Simulation summary

Formula, Case, Method, Remark, "E_B(Mo 3d5/2) (E_F = 0, calibrated to one experimental line) [eV]", ΔE_B(Mo 3d5/2) relative to the substrate line [eV]
"Mo(110), with half a layer of O in threefold hollows (2×1)", "surface Mo atom (bonded to 2 O and 10 Mo, and to Zn of the adsorbate; 1.1 Å below the adsorbate-free surface's top heavy atom) beside intact adsorbed ZnEt2, coverage 0.89 per nm²", PBEsol ΔSCF on r²SCAN+rVV10 geometries, "its lab check passed, but had no case like this; at best metastable, as a reacted form is lower", 228.19, 0.29